According to r2SCAN+rVV10, a Si atom (in I2Si; bonded to 2 I, and to Si of the surface) of reacted SiI4 (split into I2Si (on Si) and 2 × I (on Si)) on p(2×2) asymmetric-dimer reconstruction of clean Si(100) (coverage 0.85 × 10¹⁴ cm⁻²) (remark: other products may be lower) has a shortest bond length Si-I of 2.74 Å, a longest bond length Si-I of 2.78 Å, a bond length Si-Si (to the surface) of 2.44 Å and a height above the adsorbate-free surface's top heavy atom of 2.0 Å.
According to r2SCAN+rVV10, a Si atom (in I2Si; bonded to 2 I, and to 2 Si of the surface) of reacted SiI4 (split into I2Si (on Ni and Si) and 2 × I (on Ni and Si)) on clean NiSi(010) surface (indexed in Pnma with b as the shortest axis) (coverage 0.89 × 10¹⁴ cm⁻²) (remark: the thin slab distorts; the surface is metastable, as it has a lower form; other products may be lower) has a shortest bond length Si-I of 2.55 Å, a longest bond length Si-I of 2.59 Å, a shortest bond length Si-Si (to the surface) of 2.29 Å, a longest bond length Si-Si (to the surface) of 2.33 Å and a height above the adsorbate-free surface's top heavy atom of 1.6 Å.
According to r2SCAN+rVV10, a Si atom (bonded to 4 I, and to Al of the surface) of intact adsorbed SiI4 on clean RuAl(110) (coverage 1.00 × 10¹⁴ cm⁻²) (remark: at best metastable, as a reacted form is lower) has a shortest bond length Si-I of 2.53 Å, a longest bond length Si-I of 2.83 Å, a bond length Si-Al (to the surface) of 2.64 Å and a height above the adsorbate-free surface's top heavy atom of 2.7 Å.